First-principles data

r²SCAN+U and HSE06 run on MgZnCoF6 [P-31c] finished: strongest IR peak position = 395 1/cm, intensity of the strongest IR band = 776 km/mol, sum of infrared (IR) band intensities = 2163 km/mol, maximum polar-mode LO frequency ωLO = 547 1/cm
DFT (r2SCAN) run on Bi2O3 [Pbcn] finished: strongest IR peak position = 245 1/cm, intensity of the strongest IR band = 1140 km/mol, sum of infrared (IR) band intensities = 4910 km/mol, maximum polar-mode LO frequency ωLO = 595 1/cm
r²SCAN+U and HSE06 run on MnGaO3 [Cmcm] finished: strongest IR peak position = 450 1/cm, intensity of the strongest IR band = 1352 km/mol, sum of infrared (IR) band intensities = 3558 km/mol, maximum polar-mode LO frequency ωLO = 759 1/cm
DFT (r2SCAN) run on BaY2PdO5 [P4/mbm] finished: strongest IR peak position = 597 1/cm, intensity of the strongest IR band = 1430 km/mol, sum of infrared (IR) band intensities = 7274 km/mol, maximum polar-mode LO frequency ωLO = 710 1/cm
DFT (r2SCAN) run on RbSb(SO4)F2 [Pna21] finished: strongest IR peak position = 920 1/cm, intensity of the strongest IR band = 1321 km/mol, sum of infrared (IR) band intensities = 5413 km/mol, maximum polar-mode LO frequency ωLO = 1252 1/cm
DFT (r2SCAN) run on BiInO3 [Pnma] finished: strongest IR peak position = 352 1/cm, intensity of the strongest IR band = 882 km/mol, sum of infrared (IR) band intensities = 4799 km/mol, maximum polar-mode LO frequency ωLO = 594 1/cm
DFT (r2SCAN) run on Y2SnF8 [C2/m] finished: strongest IR peak position = 162 1/cm, intensity of the strongest IR band = 611 km/mol, sum of infrared (IR) band intensities = 3902 km/mol, maximum polar-mode LO frequency ωLO = 494 1/cm
DFT (r2SCAN) run on Li4P2O8·4H2O [P21/c] finished: strongest IR peak position = 3581 1/cm, intensity of the strongest IR band = 2028 km/mol, sum of infrared (IR) band intensities = 15154 km/mol, maximum polar-mode LO frequency ωLO = 3710 1/cm
r²SCAN+rVV10 and r²SCAN run on InSnAsSe [P3m1] finished: strongest IR peak position = 175 1/cm, intensity of the strongest IR band = 285 km/mol, sum of infrared (IR) band intensities = 504 km/mol, maximum polar-mode LO frequency ωLO = 232 1/cm
r²SCAN+U and HSE06 run on Ni2PdTiO6 [R3] finished: strongest IR peak position = 473 1/cm, intensity of the strongest IR band = 3199 km/mol, sum of infrared (IR) band intensities = 12636 km/mol, maximum polar-mode LO frequency ωLO = 736 1/cm
DFT (r2SCAN) run on PrVO4 [I41/amd] finished: strongest IR peak position = 785 1/cm, intensity of the strongest IR band = 2777 km/mol, sum of infrared (IR) band intensities = 5755 km/mol, maximum polar-mode LO frequency ωLO = 951 1/cm
DFT (r2SCAN) run on SrLa2WO7 [P21/c] finished: strongest IR peak position = 309 1/cm, intensity of the strongest IR band = 1898 km/mol, sum of infrared (IR) band intensities = 11833 km/mol, maximum polar-mode LO frequency ωLO = 795 1/cm
DFT (r2SCAN) run on Ba3ZnPtO6 [R-3c] finished: strongest IR peak position = 539 1/cm, intensity of the strongest IR band = 1711 km/mol, sum of infrared (IR) band intensities = 6554 km/mol, maximum polar-mode LO frequency ωLO = 609 1/cm
r²SCAN+rVV10 and r²SCAN run on Ag2GeTe3 [Cmc2_1] finished: strongest IR peak position = 182 1/cm, intensity of the strongest IR band = 172 km/mol, sum of infrared (IR) band intensities = 577 km/mol, maximum polar-mode LO frequency ωLO = 240 1/cm
DFT (r2SCAN) run on SiO2 [I-42d] finished: strongest IR peak position = 1090 1/cm, intensity of the strongest IR band = 1167 km/mol, sum of infrared (IR) band intensities = 2443 km/mol, maximum polar-mode LO frequency ωLO = 1236 1/cm
DFT (r2SCAN) run on CaBiO3 [R3] finished: strongest IR peak position = 241 1/cm, intensity of the strongest IR band = 849 km/mol, sum of infrared (IR) band intensities = 4030 km/mol, maximum polar-mode LO frequency ωLO = 594 1/cm
DFT (r2SCAN) run on InAlTeO6 [P-31c] finished: strongest IR peak position = 556 1/cm, intensity of the strongest IR band = 2644 km/mol, sum of infrared (IR) band intensities = 6378 km/mol, maximum polar-mode LO frequency ωLO = 786 1/cm
DFT (r2SCAN) run on SrIr2P2 [P3_221] finished: strongest IR peak position = 342 1/cm, intensity of the strongest IR band = 1210 km/mol, sum of infrared (IR) band intensities = 4350 km/mol, maximum polar-mode LO frequency ωLO = 492 1/cm
r²SCAN+rVV10 and r²SCAN run on Y4Te3S4 [C2/m] finished: strongest IR peak position = 258 1/cm, intensity of the strongest IR band = 1690 km/mol, sum of infrared (IR) band intensities = 4905 km/mol, maximum polar-mode LO frequency ωLO = 328 1/cm
PBEsol+U run on CaRuO3 [P6_322] finished: strongest IR peak position = 454 1/cm, intensity of the strongest IR band = 1344 km/mol, sum of infrared (IR) band intensities = 3463 km/mol, maximum polar-mode LO frequency ωLO = 674 1/cm
DFT (r2SCAN) run on HfO2 [P42/nmc] finished: strongest IR peak position = 465 1/cm, intensity of the strongest IR band = 1537 km/mol, sum of infrared (IR) band intensities = 3122 km/mol, maximum polar-mode LO frequency ωLO = 724 1/cm
r²SCAN and HSE06 run on In2CrTeO8 [Cmmm] finished: strongest IR peak position = 511 1/cm, intensity of the strongest IR band = 3026 km/mol, sum of infrared (IR) band intensities = 11927 km/mol, maximum polar-mode LO frequency ωLO = 836 1/cm
r²SCAN+rVV10 and r²SCAN run on γ-SeO2 [Pmc21] finished: strongest IR peak position = 509 1/cm, intensity of the strongest IR band = 363 km/mol, sum of infrared (IR) band intensities = 2162 km/mol, maximum polar-mode LO frequency ωLO = 958 1/cm
r²SCAN+rVV10 and r²SCAN run on LaMg3Sb3 [R-3] finished: strongest IR peak position = 224 1/cm, intensity of the strongest IR band = 977 km/mol, sum of infrared (IR) band intensities = 2462 km/mol, maximum polar-mode LO frequency ωLO = 266 1/cm